r2SCAN+rVV10 predicts that antipolar orthorhombic (Pbca) ZrO2 with Ge on 3.12% of the cation sites and uncompensated vacancies on 3.12% of the O sites (stress-free, one quasi-random Zr31GeO62 cell) has an average effective coordination number of Ge of 2.1, a mean bond length at Ge sites of 2.012 Å, an average effective coordination number of Zr of 6.7, a mean bond length at Zr sites of 2.145 Å, an average effective coordination number of O of 3.4 and a mean bond length at O sites of 2.142 Å.
r2SCAN+rVV10 predicts that P21/c HfO₂ with 25% of the cations replaced by Ge (fully relaxed Hf₂₄Ge₈O₆₄ supercell, one special quasi-random structure) (remark: the monoclinic phase is strongly distorted) has an average effective coordination number of Ge of 5.5, a mean bond length at Ge sites of 1.908 Å, an average effective coordination number of Hf of 6.1, a mean bond length at Hf sites of 2.094 Å, an average effective coordination number of O of 2.9 and a mean bond length at O sites of 2.035 Å.
r2SCAN+rVV10 predicts that P21/c ZrO₂ with 25% of the cations replaced by Ge (fully relaxed Zr₂₄Ge₈O₆₄ supercell, one special quasi-random structure) (remark: the monoclinic phase is strongly distorted) has an average effective coordination number of Ge of 5.4, a mean bond length at Ge sites of 1.897 Å, an average effective coordination number of Zr of 6.0, a mean bond length at Zr sites of 2.107 Å, an average effective coordination number of O of 2.8 and a mean bond length at O sites of 2.036 Å.
r2SCAN+rVV10 predicts that polar orthorhombic (Pca21) Hf0.5Zr0.5O2 with Ge on 6.25% of the cation sites (clamped to the polar phase's (001) plane at +1% biaxial strain, in its own lowest orientation, one quasi-random Hf15Zr15Ge2O64 cell) has an average effective coordination number of Ge of 5.6, a mean bond length at Ge sites of 1.921 Å, an average effective coordination number of Hf of 6.4, a mean bond length at Hf sites of 2.119 Å, an average effective coordination number of Zr of 6.5 and a mean bond length at Zr sites of 2.139 Å.